Calculated properties

## 4H-CSi, Si-site Mn (Mn_{Si}), 4H polytype, charge 0, spin 3/2, on the hexagonal site of Si, about C3v symmetry, nucleus: C with 4 Si at 1.87 to 1.89 Å, 4.76 Å from the atom with the most spin, mean of 3 alike
DD-PBE0 on HSE06 geometries results
remark: may be spin-contaminated
isotropic ¹³C hyperfine coupling constant: 2.00 MHz
anisotropic ¹³C HFC A_aniso (A∥ = A_iso + 2A_aniso): 0.33 MHz
integrated spin magnetization in the atom's Voronoi volume: 0.006 electrons

## diamond (C), Cu substitutional (Cu_{C}), charge 0, spin 3/2, about Td symmetry, nucleus: C with 4 C at 1.54 to 1.55 Å, 2.96 Å from the atom with the most spin, mean of 12 alike
PBEsol on HSE06 geometries results
isotropic ¹³C hyperfine coupling constant: 1.84 MHz
anisotropic ¹³C HFC A_aniso (A∥ = A_iso + 2A_aniso): -0.36 MHz
integrated spin magnetization in the atom's Voronoi volume: 0.011 electrons

## beta-N₄Si₃ in P6₃/m, C-H pair (C_{N}–Hᵢ), charge -1, spin 1/2, on the N site with 3 Si at a mean 1.74 Å, about Cs symmetry, nucleus: C with 1 H at 1.11 Å and 3 Si at 1.82 Å, part of the defect, 3.66 Å from the atom with the most spin
PBEsol on HSE06 geometries results
remark: this charge is never the stable one
isotropic ¹³C hyperfine coupling constant: -0.10 MHz
anisotropic ¹³C HFC A_aniso (A∥ = A_iso + 2A_aniso): 0.41 MHz
integrated spin magnetization in the atom's Voronoi volume: 0.020 electrons

## alpha-quartz SiO2 in P3221, C on Si's site next to P on Si's site, charge 0, spin 1/2, about C1 symmetry, nucleus: C with 3 O at 1.35 to 1.37 Å, part of the defect and with the most spin
PBEsol on HSE06 geometries results
remark: this charge is never the stable one
isotropic ¹³C hyperfine coupling constant: 429 MHz
anisotropic ¹³C HFC A_aniso (A∥ = A_iso + 2A_aniso): 65.0 MHz
integrated spin magnetization in the atom's Voronoi volume: 0.614 electrons

## HfO2 in Pca21, C on O's site next to a vacancy of O, charge -1, spin 1/2, on the O site with 3 Hf at a mean 2.10 Å and the O site with 4 Hf at a mean 2.18 Å, about C1 symmetry, nucleus: C with 4 Hf at 2.08 to 2.17 Å, part of the defect, 4.42 Å from the atom with the most spin
r2SCAN on HSE06 geometries results
remark: this charge is never the stable one; the electron may be partly the host's own; in a test radical the isotropic part was over 25% off the all-electron value
isotropic ¹³C hyperfine coupling constant: 16.1 MHz
anisotropic ¹³C HFC A_aniso (A∥ = A_iso + 2A_aniso): 5.72 MHz

## beta-Ga2O3 in C2/m, C on O's site, charge +3, spin 1/2, on the O site with 3 Ga at a mean 1.91 Å, about C1 symmetry, nucleus: C with 2 O at 1.37 to 1.40 Å and 1 Ga at 2.01 Å, part of the defect and with the most spin
r2SCAN on HSE06 geometries results
remark: this charge is never the stable one; in a test radical the isotropic part was over 25% off the all-electron value
isotropic ¹³C hyperfine coupling constant: 187 MHz
anisotropic ¹³C HFC A_aniso (A∥ = A_iso + 2A_aniso): 72.5 MHz